{"formula": "MoVN2", "sg": "P4/mmm", "case": "at 2.5 GPa", "xc": "r²SCAN", "calculated band-gap energy [eV]": 0.00}
{"formula": "PbSnSe2", "sg": "R-3m", "xc": "MS2", "mean atomic volume [Å³ per atom]": 27.6}
{"formula": "HfZrTi2O8", "sg": "Amm2", "xc": "PBEsol", "formation energy [eV/atom]": -3.27}
{"formula": "hexagonal NdNi2Si", "sg": "P6_3/mmc", "xc": "PBE", "mean atomic volume [Å³ per atom]": 15.6}